Calculated properties

## orthorhombic PtNiSi2 [Pmn2_1], (1 0 0) face, 7.0 Å thick film
PET-OMAD-S (machine-learned potential) results
specific surface energy: 1.85 J/m^2